DFT results

Within HSE06-D3(BJ)//r²SCAN+rVV10 with a ωB97M-V cluster correction, the reaction O-AlMe2* + AcOH → O-AlMe(OAc)* + CH4 (co-reactant's ligand exchange; following O-H* + AlMe3 → O-AlMe2* + CH4; the grafted Al is bonded to one O and one OH of the surface) on α-cristobalite SiO2(101) with 4.9 single silanols per nm² (1.63 nm² cell) (remark: r2SCAN+rVV10 missed its lab check on barriers) is found to have an activation barrier (from the adsorbed state) of 0.48 eV, a transition-state energy (relative to the separated reactants) of -0.49 eV and a reverse barrier (from the adsorbed products) of 1.72 eV.